Relaxed structures from a DFT study of Si2H6 adsorbed on Si-terminated CoSi2(111) precovered with 9.0 Cl per nm²

They can include metastable forms and reference structures, such as a clean host or a free molecule. Learned potentials proposed many of the starting structures, and made any amorphous part.

A slab (Cl10Co36H6Si74), relaxed in rev-vdW-DF2 with the first 54 atoms held:
126
Lattice="11.3475 0 0 -5.6737 9.8272 0 0 0 30" pbc="T T F"
Si 0 2.184 6
Si 3.783 2.184 6
Si 7.565 2.184 6
Si -1.891 5.46 6
Si 1.891 5.46 6
Si 5.674 5.46 6
Si -3.782 8.735 6
Si 0 8.735 6
Si 3.783 8.735 6
Co 1.891 1.092 6.772
Co 5.674 1.092 6.772
Co 9.456 1.092 6.772
Co 0 4.368 6.772
Co 3.783 4.368 6.772
Co 7.565 4.368 6.772
Co -1.891 7.643 6.772
Co 1.891 7.643 6.772
Co 5.674 7.643 6.772
Si 0 0 7.544
Si 3.783 0 7.544
Si 7.565 0 7.544
Si -1.891 3.276 7.544
Si 1.891 3.276 7.544
Si 5.674 3.276 7.544
Si -3.783 6.552 7.544
Si 0 6.552 7.544
Si 3.783 6.552 7.544
Si 1.891 1.092 9.088
Si 5.674 1.092 9.088
Si 9.456 1.092 9.088
Si 0 4.368 9.088
Si 3.783 4.368 9.088
Si 7.565 4.368 9.088
Si -1.891 7.643 9.088
Si 1.891 7.643 9.088
Si 5.674 7.643 9.088
Co 0 0 9.861
Co 3.783 0 9.861
Co 7.565 0 9.861
Co -1.891 3.276 9.861
Co 1.891 3.276 9.861
Co 5.674 3.276 9.861
Co -3.783 6.552 9.861
Co 0 6.552 9.861
Co 3.783 6.552 9.861
Si 0 2.184 10.633
Si 3.783 2.184 10.633
Si 7.565 2.184 10.633
Si -1.891 5.46 10.633
Si 1.891 5.46 10.633
Si 5.674 5.46 10.633
Si -3.782 8.735 10.633
Si 0 8.735 10.633
Si 3.783 8.735 10.633
Si -1.885 3.265 12.133
Si 1.874 3.26 12.145
Si 5.667 3.265 12.129
Si 3.779 6.536 12.142
Si 7.576 6.525 12.139
Si -1.9 9.795 12.137
Si 1.888 9.801 12.134
Si 5.675 9.8 12.141
Si -0.008 6.524 12.152
Co -0.019 2.164 13.026
Co 3.755 2.158 12.997
Co 7.549 2.166 12.996
Co 1.871 5.443 13.014
Co 5.659 5.435 13.012
Co -3.789 8.692 13.029
Co -0.018 8.71 13.015
Co 3.758 8.702 13.018
Co -1.889 5.43 13.054
Si 1.88 1.06 13.526
Si 5.662 1.098 13.507
Si 9.449 1.067 13.507
Si 3.773 4.359 13.53
Si 7.559 4.359 13.528
Si 5.667 7.627 13.547
Si 0.016 4.346 13.622
Si -1.882 7.624 13.588
Si 1.886 7.626 13.579
Si 4.52 2.588 15.236
Si 8.299 2.579 15.231
Si 0.734 9.214 15.173
Si 0.738 2.551 15.299
Si -1.132 5.879 15.309
Si 2.587 5.869 15.281
Si 6.401 5.851 15.303
Si -3.028 9.098 15.316
Si 4.477 9.09 15.312
Co 2.651 1.469 15.566
Co 6.422 1.532 15.595
Co 10.205 1.465 15.56
Co 4.504 4.786 15.6
Co 8.322 4.777 15.592
Co 6.415 8.042 15.62
Co -1.071 8.076 15.703
Co 2.551 8.07 15.72
Co 0.741 4.688 15.792
Si 0.749 0.395 16.6
Si 4.533 0.46 16.616
Si 8.314 0.471 16.627
Si -1.248 3.587 16.601
Si 2.724 3.585 16.605
Si 6.427 3.694 16.616
Si -3.027 6.948 16.634
Si 4.505 6.943 16.636
Si 0.753 7.641 17.183
Cl 0.752 5.614 17.864
Cl 0.72 0.392 18.662
Cl 4.275 0.612 18.652
Cl 8.535 0.639 18.666
Cl -1.35 3.514 18.663
Cl 2.791 3.493 18.67
Cl 6.392 3.707 18.679
Cl -3.037 6.917 18.699
Cl 4.47 6.927 18.701
Cl 0.748 8.251 19.173
H 2.658 5.712 20.833
H -1.044 5.928 20.906
H -0.282 3.784 21.746
Si -0.278 5.257 21.998
Si 1.925 6.054 22.087
H 1.942 7.537 22.264
H 2.641 5.429 23.24
H -0.97 5.516 23.296

A slab (Cl10Co36H6Si74), relaxed in rev-vdW-DF2 with the first 54 atoms held:
126
Lattice="11.3475 0 0 -5.6737 9.8272 0 0 0 30" pbc="T T F"
Si 0 2.184 6
Si 3.783 2.184 6
Si 7.565 2.184 6
Si -1.891 5.46 6
Si 1.891 5.46 6
Si 5.674 5.46 6
Si -3.782 8.735 6
Si 0 8.735 6
Si 3.783 8.735 6
Co 1.891 1.092 6.772
Co 5.674 1.092 6.772
Co 9.456 1.092 6.772
Co 0 4.368 6.772
Co 3.783 4.368 6.772
Co 7.565 4.368 6.772
Co -1.891 7.643 6.772
Co 1.891 7.643 6.772
Co 5.674 7.643 6.772
Si 0 0 7.544
Si 3.783 0 7.544
Si 7.565 0 7.544
Si -1.891 3.276 7.544
Si 1.891 3.276 7.544
Si 5.674 3.276 7.544
Si -3.783 6.552 7.544
Si 0 6.552 7.544
Si 3.783 6.552 7.544
Si 1.891 1.092 9.088
Si 5.674 1.092 9.088
Si 9.456 1.092 9.088
Si 0 4.368 9.088
Si 3.783 4.368 9.088
Si 7.565 4.368 9.088
Si -1.891 7.643 9.088
Si 1.891 7.643 9.088
Si 5.674 7.643 9.088
Co 0 0 9.861
Co 3.783 0 9.861
Co 7.565 0 9.861
Co -1.891 3.276 9.861
Co 1.891 3.276 9.861
Co 5.674 3.276 9.861
Co -3.783 6.552 9.861
Co 0 6.552 9.861
Co 3.783 6.552 9.861
Si 0 2.184 10.633
Si 3.783 2.184 10.633
Si 7.565 2.184 10.633
Si -1.891 5.46 10.633
Si 1.891 5.46 10.633
Si 5.674 5.46 10.633
Si -3.782 8.735 10.633
Si 0 8.735 10.633
Si 3.783 8.735 10.633
Si -1.885 3.265 12.133
Si 1.873 3.26 12.145
Si 5.667 3.266 12.128
Si 3.779 6.536 12.142
Si 7.576 6.525 12.139
Si -1.9 9.795 12.137
Si 1.888 9.801 12.134
Si 5.675 9.799 12.141
Si -0.008 6.524 12.152
Co -0.019 2.164 13.026
Co 3.755 2.159 12.996
Co 7.55 2.166 12.996
Co 1.871 5.443 13.015
Co 5.659 5.436 13.011
Co -3.789 8.692 13.03
Co -0.018 8.71 13.015
Co 3.758 8.702 13.019
Co -1.889 5.43 13.053
Si 1.88 1.061 13.527
Si 5.662 1.098 13.505
Si 9.45 1.067 13.507
Si 3.773 4.359 13.529
Si 7.559 4.359 13.527
Si 5.668 7.627 13.549
Si 0.015 4.346 13.621
Si -1.882 7.624 13.589
Si 1.886 7.626 13.579
Si 4.519 2.589 15.235
Si 8.3 2.579 15.23
Si 0.734 9.214 15.173
Si 0.738 2.552 15.299
Si -1.131 5.879 15.309
Si 2.588 5.871 15.28
Si 6.402 5.852 15.303
Si -3.028 9.098 15.317
Si 4.479 9.09 15.314
Co 2.651 1.47 15.567
Co 6.423 1.532 15.593
Co 10.206 1.466 15.561
Co 4.505 4.788 15.597
Co 8.323 4.778 15.59
Co 6.415 8.042 15.624
Co -1.071 8.077 15.703
Co 2.553 8.071 15.721
Co 0.744 4.689 15.79
Si 0.749 0.396 16.602
Si 4.533 0.46 16.613
Si 8.314 0.472 16.626
Si -1.247 3.588 16.602
Si 2.727 3.587 16.607
Si 6.426 3.693 16.606
Si -3.024 6.947 16.637
Si 4.504 6.942 16.64
Si 0.755 7.643 17.186
Cl 0.755 5.614 17.86
Cl 4.274 0.611 18.648
Cl 0.719 0.393 18.663
Cl 8.532 0.646 18.665
Cl -1.347 3.52 18.666
Cl 2.804 3.501 18.673
Cl 6.387 3.718 18.668
Cl -3.032 6.911 18.702
Cl 4.464 6.919 18.706
Cl 0.749 8.245 19.177
H 6.37 1.195 20.915
H 8.152 4.582 21.146
H 9.433 2.678 21.927
H 5.062 2.972 21.922
Si 6.293 2.137 22.07
Si 8.205 3.496 22.169
H 6.178 1.338 23.327
H 8.314 4.124 23.52

A slab (Cl10Co36H6Si74), relaxed in rev-vdW-DF2 with the first 54 atoms held:
126
Lattice="11.3475 0 0 -5.6737 9.8272 0 0 0 30" pbc="T T F"
Si 0 2.184 6
Si 3.783 2.184 6
Si 7.565 2.184 6
Si -1.891 5.46 6
Si 1.891 5.46 6
Si 5.674 5.46 6
Si -3.782 8.735 6
Si 0 8.735 6
Si 3.783 8.735 6
Co 1.891 1.092 6.772
Co 5.674 1.092 6.772
Co 9.456 1.092 6.772
Co 0 4.368 6.772
Co 3.783 4.368 6.772
Co 7.565 4.368 6.772
Co -1.891 7.643 6.772
Co 1.891 7.643 6.772
Co 5.674 7.643 6.772
Si 0 0 7.544
Si 3.783 0 7.544
Si 7.565 0 7.544
Si -1.891 3.276 7.544
Si 1.891 3.276 7.544
Si 5.674 3.276 7.544
Si -3.783 6.552 7.544
Si 0 6.552 7.544
Si 3.783 6.552 7.544
Si 1.891 1.092 9.088
Si 5.674 1.092 9.088
Si 9.456 1.092 9.088
Si 0 4.368 9.088
Si 3.783 4.368 9.088
Si 7.565 4.368 9.088
Si -1.891 7.643 9.088
Si 1.891 7.643 9.088
Si 5.674 7.643 9.088
Co 0 0 9.861
Co 3.783 0 9.861
Co 7.565 0 9.861
Co -1.891 3.276 9.861
Co 1.891 3.276 9.861
Co 5.674 3.276 9.861
Co -3.783 6.552 9.861
Co 0 6.552 9.861
Co 3.783 6.552 9.861
Si 0 2.184 10.633
Si 3.783 2.184 10.633
Si 7.565 2.184 10.633
Si -1.891 5.46 10.633
Si 1.891 5.46 10.633
Si 5.674 5.46 10.633
Si -3.782 8.735 10.633
Si 0 8.735 10.633
Si 3.783 8.735 10.633
Si -1.885 3.265 12.133
Si 1.873 3.26 12.144
Si 5.667 3.266 12.128
Si 3.779 6.536 12.142
Si 7.575 6.525 12.139
Si -1.9 9.795 12.137
Si 1.888 9.801 12.133
Si 5.676 9.799 12.141
Si -0.008 6.524 12.152
Co -0.018 2.164 13.026
Co 3.754 2.159 12.996
Co 7.549 2.167 12.995
Co 1.871 5.443 13.015
Co 5.659 5.436 13.012
Co -3.789 8.692 13.031
Co -0.018 8.71 13.014
Co 3.758 8.702 13.019
Co -1.889 5.431 13.054
Si 1.88 1.06 13.527
Si 5.662 1.098 13.504
Si 9.449 1.067 13.506
Si 3.773 4.359 13.53
Si 7.56 4.36 13.529
Si 5.668 7.627 13.549
Si 0.015 4.346 13.621
Si -1.882 7.624 13.59
Si 1.886 7.625 13.578
Si 4.519 2.589 15.234
Si 8.3 2.581 15.229
Si 0.733 9.215 15.172
Si 0.739 2.552 15.299
Si -1.13 5.88 15.31
Si 2.589 5.87 15.28
Si 6.402 5.851 15.305
Si -3.028 9.098 15.319
Si 4.479 9.09 15.312
Co 2.652 1.469 15.568
Co 6.422 1.534 15.589
Co 10.206 1.466 15.559
Co 4.505 4.787 15.599
Co 8.324 4.778 15.593
Co 6.415 8.041 15.624
Co -1.07 8.077 15.706
Co 2.552 8.071 15.719
Co 0.744 4.689 15.79
Si 0.749 0.396 16.601
Si 4.535 0.461 16.616
Si 8.312 0.471 16.613
Si -1.246 3.587 16.604
Si 2.726 3.586 16.607
Si 6.428 3.693 16.615
Si -3.025 6.948 16.638
Si 4.503 6.942 16.638
Si 0.757 7.644 17.188
Cl 0.755 5.614 17.858
Cl 0.716 0.394 18.663
Cl 4.291 0.614 18.653
Cl 8.517 0.652 18.651
Cl -1.344 3.519 18.668
Cl 2.797 3.497 18.672
Cl 6.398 3.704 18.677
Cl -3.035 6.917 18.704
Cl 4.459 6.922 18.704
Cl 0.76 8.237 19.183
H 4.578 9.121 21.037
H 8.069 2.418 21.201
H -1.002 2.747 21.968
Si 9.068 2.018 22.237
H 2.455 8.796 22.164
Si 3.757 9.526 22.216
H 4.481 9.121 23.459
H 8.554 2.438 23.575
